DFT results

With HSE06-D3(BJ)//r2SCAN+rVV10, we obtain for butanal adsorbed on Si(100)-(2×1):H with one H per dimer atom (1.18 nm² surface unit cell) (remark: not checked against measurements) a non-dissociative adsorption energy (negative if bound) of -0.40 eV. With r2SCAN molecular dynamics, we obtain for one impact of a neutral 14 eV Ar atom on graphite(0001) (incident at 60° from the normal, on a line that passes 1.42 Å from C at the top and 1.17 Å from C at the top, slab at 0 K, depths below the host's highest atom, negative above it) (remark: one trajectory, not a mean) a depth of the impinging particle after 1.3 fs of simulation time of -3.40 Å, a depth of the impinging particle after 9.2 fs of simulation time of -3.07 Å, a depth of the impinging particle after 17.1 fs of simulation time of -2.75 Å, a depth of the impinging particle after 25.1 fs of simulation time of -2.44 Å, a depth of the impinging particle after 33.3 fs of simulation time of -2.17 Å and a depth of the impinging particle after 42 fs of simulation time of -1.97 Å. With hybrid DFT (HSE06), we obtain for interstitial Cl in amorphous In-Zn oxide (In:Zn = 5:1) (Fermi level at the conduction band minimum, against ½Cl2) (remark: a learned potential made the glass; not checked against measurements) a site-to-site standard deviation of the formation energy in charge state -1 of 0.49 eV. Calculations on the reaction GaH(g) + H* → GaH2* (insertion in a surface bond) at a surface Ga atom on H/GaN(0001) (θ(H) = 3/4, in-plane cell area 1.05 nm²) with transition-state theory on rev-vdW-DF2//r2SCAN+rVV10 (remark: not checked against measurements) yield a base-10 logarithm of the rate constant (s⁻¹) at 700 °C, with the adsorbed state as the initial state of 4.6, a base-10 logarithm of the rate constant (s⁻¹) at 900 °C, with the adsorbed state as the initial state of 6.2 and a base-10 logarithm of the rate constant (s⁻¹) at 1100 °C, with the adsorbed state as the initial state of 7.2. With DFT (LDA), we obtain for the calcium zirconium oxide Ca3Zr2O7 in Cmc21, No. 36 (remark: not checked against measurements) a static dielectric constant (at 0 K) of 24. Calculations on an MFM capacitor at V = 0 (film: Pca21 Hf0.5Zr0.5O2 (111), both electrodes: Ru (0001)) (6 cation planes thick, ordered alloy, hcp Ru strained to fit the film, abrupt single-domain model, polarization counted from cubic fluorite, with Ta in place of all the outermost cations and 1/2 O added for each outermost cation at its top interface, polarized toward the top interface, at the interface that the polarization points toward) with r2SCAN+rVV10 (remark: not checked against measurements; the film became distorted at an interface; the film reconstructed here) yield an areal density of contacts between oxygen in the film and ruthenium in the electrode of 11.0 per nm², a d_min(O_film–Ru_electrode) of 2.11 Å, a mean contact distance d(O_film–Ru_electrode) of 2.15 Å, an areal density of contacts between tantalum in the film and ruthenium in the electrode of 24.3 per nm², a d_min(Ta_film–Ru_electrode) of 2.44 Å and a mean contact distance d(Ta_film–Ru_electrode) of 3.32 Å. Calculations on a vacant O site at the (100)-oriented 180° domain wall in tetragonal-phase PbTiO3 (under SrTiO3 epitaxial constraint on a and b, charge state +2, defect at (0.5, 0.5, 0) in paraelectric-cell coordinates, wall area per defect 145 Å², wall advancing as a flat plane) with r2SCAN on r2SCAN+rVV10 geometries (remark: not checked against measurements; uncorrected for its images' field, which can attract the wall) yield a barrier to the wall stepping through the defect in the more favorable direction of 0.498 eV, a domain-wall step barrier through the defect, harder direction of 0.499 eV, an overall energy barrier for the domain wall to pass the defect, easier direction of 1.116 eV and an overall migration barrier of the domain wall past the defect in the harder direction of 1.117 eV. Calculations on the reaction Mo(NtBu)2(NMe2)2 → MoC12H30N4* (in which the surface's N-Si bond parts; Mo(NtBu)2(NMe2)2 = bis(tert-butylimido)bis(dimethylamido)molybdenum) on non-crystalline Si3N4 with 4.3 surface NH2 and 4.3 surface NH per square nanometer (2.33 nm² surface unit cell) with HSE06-D3(BJ)//r2SCAN+rVV10 (remark: not checked against measurements; its edge-sharing tetrahedra may be unusually reactive; one patch of a glass that a learned potential made; other bonds change too; the slab has a lower form) yield an energy change from isolated reactants to adsorbed products, surface annealed of -1.91 eV. Calculations on HF2⁻ attack on a VO(OH)2-OVO(OH)2 cluster representing V2O5 with V–O bond rupture in aqueous medium (plus 3 explicit H2O, etchant conc. 1 M, route beginning with attachment of the incoming group to the metal) with PBE0-D3(BJ)/SMD//B3LYP-D4 (remark: this method missed its lab check; the metal has fewer neighbors than in many solids, so may react far more easily than its film; the metal may hold too few waters; ωB97M-V's barriers on metals are below measured ones; forms with a further bridge, which can be much lower, were left out) yield a Gibbs free energy of activation ΔG‡ at 25 °C for the greatest climb from the reactants or any previously reached minimum of 34.4 kJ/mol and a log10 of the pseudo-first-order Eyring rate constant per bond in s⁻¹ at 25 °C and 1 mol/L etchant of 6.8. Calculations on an F atom (bonded to W, and to Ga of the surface) of intact adsorbed WF6 on pristine am-InGaZnO4 surface (surface concentration Γ = 0.86 nm⁻²) with PBEsol ΔSCF on r2SCAN+rVV10 geometries (remark: its lab check passed, but had no case like this; one small patch, and a learned potential made the glass; partly dissociated, with a bond stretched by over 18%; a bond of the surface opens) yield a F 1s core-level binding energy (CLBE, from the surface's pre-adsorption vacuum level, aligned to one measured peak) of 691.47 eV. Calculations on layered hexagonal (held flat) GaN with Nd on 16.7% of the cation sites (stress-free, one quasi-random Ga40Nd8N48 cell) with DFT (r2SCAN) (remark: not checked against measurements) yield an energy difference from the wurtzite phase, E − E_wurtzite of 397.5 meV per formula unit. Calculations on a substitutional N impurity at the C site (NC) in 4H-SiC (4H polytype, C(h) site, q = +1, no phonon-carrier scattering, defect concentration 1×10²⁰ cm⁻³, T = 300 K, RTA) with HSE06 (partly with r2SCAN force constants) + T-matrix and Boltzmann transport (remark: the same calculation in r2SCAN missed its lab check on dopants that give free carriers; the defect's scattering is probably a little low) yield a cut-off frequency below which phonon modes account for 50% of the lattice heat conduction of 4.8 THz and a phonon MFP at 50% thermal conductivity accumulation of 1000 nm.